Simulation summary

According to vdW-DF-cx, Mo3N2 (P6_3/mmc, no. 194) has a calculated density of 9.47 g/cm3, an E_compound − E_competing phases of 2 meV per atom and a N(E_F) of 0.51 per eV per atom.

According to hybrid DFT (HSE06), MgGe(BO3)2 (R-3, no. 148) has a volume of 8.7 Å^3/atom.

According to DFT (r2SCAN), HfTaCP (R3m, no. 160) has a calculated density of 11.78 g/cm3, an E_coh per atom of 7.36 eV per atom and a N(E_F) of 0.056 per eV per atom.

At the DFT (r2SCAN) level, BiCuOTe (P4/nmm, no. 129) shows a net magnetization of 0.00 μ_B/atom.

At the r²SCAN+rVV10 level, Na4CdP2 (I2_12_12_1, no. 24) shows a net magnetization of 0.00 μ_B/atom.

At the AMSET without the carriers' screening of phonons (r²SCAN's bands fitted to HSE06's, with spin-orbit coupling) level, In3AsS3 (Cm) shows a μ_e (AMSET, 600 K) of 66 cm² V⁻¹ s⁻¹, a maximum n-type power factor at 600 K (AMSET) of 2.8 μW/(cm K²), a S (AMSET, n_e = 10¹⁹ cm⁻³, T = 600 K) of -172 μV K⁻¹, a zT_max (n-type, 600 K, assumed κ_lat) of 0.15, an electron drift mobility along the second-best axis at T = 600 K from AMSET of 70 cm² V⁻¹ s⁻¹ and a polar optical phonon scattering rate of electrons in the pure crystal at 600 K of 147.2 per ps.

At the PBEsol, with HSE06's band energies level, rutile GeO2 (carriers: electrons) shows a μ_e (best axis, full e–ph matrix elements) of 510 cm² V⁻¹ s⁻¹, a basal-plane electron mobility (tetragonal, trigonal or hexagonal crystal) of 360 cm² V⁻¹ s⁻¹, an electron mobility along the c axis of a tetragonal, trigonal or hexagonal crystal of 510 cm² V⁻¹ s⁻¹, a μ(m*_DOS/m_0)^(3/2) for electrons of 60 cm² V⁻¹ s⁻¹, an electron transport lifetime τ_tr of 65 fs and a magnitude of the Seebeck coefficient at an electron concentration of 10¹⁸ cm⁻³ in that model of 280 μV K⁻¹.

At the DFT (r2SCAN) level, GaAl3O6 (R3) (temperature: 300, grain: 20) shows a κ_L along the highest-κ direction at 300 K (r2SCAN, BTE) of 19.56 W m-1 K-1, an isotopically pure average lattice thermal conductivity at 300 K (r2SCAN, BTE) of 18.70 W m-1 K-1, a four-phonon scattering rate of heat-carrying phonons normalized to their total rate at 300 K (Boltzmann equation, r2SCAN functional) of 2.8 %, a mean free path above which phonons carry half of the heat at 300 K (Boltzmann transport, r²SCAN) of 80.7 nm, a r2SCAN phonon thermal conductivity in the a direction at 300 K from Boltzmann transport theory of 18.10 W m-1 K-1 and a κ_lat,b (300 K, BTE, r2SCAN) of 18.10 W m-1 K-1.